DFT results

formula & symmetry & system & method & remark & core-level Y 3d binding-energy shift (relative to Y on Hf's site at charge -1) [eV] & initial-state part of the Y 3d shift (relative to Y on Hf's site at charge -1) [eV] & final-state (screening) part of the Y 3d shift (relative to Y on Hf's site at charge -1) [eV] \\
\hline
ordered Hf0.5Zr0.5O2 & Pc & yttrium-yttrium pair (Y_Zr–Y_Zr), polar orthorhombic phase, Hf and Zr in alternate (001) planes, charge 0, atom: Y with 8 O at 2.11 to 2.91 Å, part of the defect & r²SCAN ΔSCF & such values missed their lab check, which had only other elements & 0.29 & 0.29 & 0.00 \\